DFT results

Within r2SCAN+rVV10 with HSE06 band edges, the P2₁/m HfS₃(001)/Pnma SrV₂O₆(101) heterojunction is found to have a VBM of HfS₃ relative to SrV₂O₆ of 0.86 eV and a CBM of HfS₃ relative to SrV₂O₆ of -1.41 eV. Within r2SCAN+rVV10, Imm2 Cu₂SnTe₃(121) on top of P3̄m1 La₂O₃(011̄1) is found to have a closest atomic contact across the interface of 2.00 Å and an interfacial dipole of 0.93 eV. Ag(110) contact on GaAs(110) with As replaced by Se at the interface (2.2×10¹⁴ per cm²) was studied in DFT-r2SCAN (remark: the reference site may not be converged; a lone dopant may differ; an idealized interface; this method failed its lab check on Si and Ge), where its segregation energy from bulk GaAs equals -1.17 eV. Within r2SCAN with HSE06 band edges, largely disordered NbRh on top of a-Al₂O₃, with 4.5 interfacial O atoms per nm² (remark: a learned potential made the glass; doubtful) is found to have an EF − Ev at the interface of 3.864 eV. Within r2SCAN with HSE06 band edges, the ZnO(101̄0)–TaPt₂ interface (remark: this method failed its lab check) is found to have an Ec − EF at the interface of -0.15 eV and an EF − Ev at the interface of 2.65 eV. Within r2SCAN+rVV10 with HSE06 band edges, Fm3̄m CoSi₂(110) on top of Pn3̄m SiC₂N₄(110) (remark: this method failed a lab check: a barrier's change between two metals on one substrate) is found to have an Ec − EF at the interface of 3.03 eV and an EF − Ev at the interface of 2.53 eV. Au(111) in contact with CaTiO₃(100) was studied in r2SCAN+rVV10 with HSE06 band edges, where its Ec − EF at the interface equals 0.81 eV. Within r2SCAN+rVV10 with HSE06 band edges, SnS monolayer on a HfN(100) electrode (remark: the sheet didn't stay whole; this method failed a lab check: a barrier's change between two contacts, against spectra) is found to have an Ec − EF at the interface of 0.783 eV and an EF − Ev at the interface of 1.355 eV. the SiGe(110)–NbSi₂ interface was studied in r2SCAN with HSE06 band edges, where its Ec − EF at the interface equals 0.61 eV and its EF − Ev at the interface equals 0.43 eV. Pnma Sb₂S₃(100) on top of Cc Cu₂SiSe₃(010) was studied in r2SCAN+rVV10, where its work of separation equals 0.31 J/m^2, its closest atomic contact across the interface equals 2.24 Å and its interfacial dipole equals -0.82 eV. P6̄m2 MoP(101̄1) on top of Pm3̄m Mg₃NF₃(100) was studied in r2SCAN+rVV10 (remark: this method failed a lab check: work of separation), where its work of separation equals 1.46 J/m^2. Pt3Sn(111) on SrO(110) (rock salt structure) was studied in r2SCAN+rVV10 with HSE06 band edges, where its Ec − EF at the interface equals 2.06 eV.